ordered AgCl₀.₅I₀.₅ (space group I4̄2d); PBEsol; elastic tensor component C33: 42.10 GPa; elastic tensor component C44: 7.75 GPa; ω_max(Γ) of the simulation cell: 189.4 cm-1; Voigt-Reuss-Hill Poisson ratio ν_VRH: 0.439; isotropic aggregate VP: 2.792 km s⁻¹; transverse sound velocity vt of the polycrystalline aggregate: 0.919 km s⁻¹
Zn₄Sc₅La (space group P4/mmm); PBEsol; elastic tensor component C33: 81.37 GPa; elastic tensor component C44: 53.33 GPa; Voigt-Reuss-Hill Poisson ratio ν_VRH: 0.251; isotropic aggregate VP: 4.743 km s⁻¹; transverse sound velocity vt of the polycrystalline aggregate: 2.736 km s⁻¹; elastic Debye temperature θD: 332.5 K
Al₅PtCo₄ (space group P4/mmm); PBEsol; elastic tensor component C33: 273.7 GPa; elastic tensor component C44: 126.8 GPa; Voigt-Reuss-Hill Poisson ratio ν_VRH: 0.263; isotropic aggregate VP: 6.587 km s⁻¹; transverse sound velocity vt of the polycrystalline aggregate: 3.735 km s⁻¹; elastic Debye temperature θD: 542.1 K
AgZr₂Hf (space group P4/mmm); PBEsol; elastic tensor component C33: 148.9 GPa; elastic tensor component C44: 74.70 GPa; Voigt-Reuss-Hill Poisson ratio ν_VRH: 0.312; isotropic aggregate VP: 4.333 km s⁻¹; transverse sound velocity vt of the polycrystalline aggregate: 2.267 km s⁻¹; elastic Debye temperature θD: 275.2 K
InCa₄Sb (space group P4/mmm); PBEsol; elastic tensor component C33: 60.77 GPa; elastic tensor component C44: 16.29 GPa; Voigt-Reuss-Hill Poisson ratio ν_VRH: 0.256; isotropic aggregate VP: 4.165 km s⁻¹; transverse sound velocity vt of the polycrystalline aggregate: 2.385 km s⁻¹; elastic Debye temperature θD: 241.9 K
ThNa₂F₆ (space group P3̄1m); PBEsol; elastic tensor component C33: 59.72 GPa; elastic tensor component C44: 33.32 GPa; Voigt-Reuss-Hill Poisson ratio ν_VRH: 0.297; isotropic aggregate VP: 3.736 km s⁻¹; transverse sound velocity vt of the polycrystalline aggregate: 2.006 km s⁻¹; elastic Debye temperature θD: 266.1 K
PtRu₄Sc₅ (space group P4/mmm); PBEsol; elastic tensor component C33: 257.8 GPa; elastic tensor component C44: 52.84 GPa; Voigt-Reuss-Hill Poisson ratio ν_VRH: 0.325; isotropic aggregate VP: 5.309 km s⁻¹; transverse sound velocity vt of the polycrystalline aggregate: 2.704 km s⁻¹; elastic Debye temperature θD: 357.2 K
Zn₂CdMgO₄ (space group I4̄m2); PBEsol; elastic tensor component C33: 264.5 GPa; elastic tensor component C44: 79.22 GPa; Voigt-Reuss-Hill Poisson ratio ν_VRH: 0.317; isotropic aggregate VP: 6.279 km s⁻¹; transverse sound velocity vt of the polycrystalline aggregate: 3.252 km s⁻¹; elastic Debye temperature θD: 493.8 K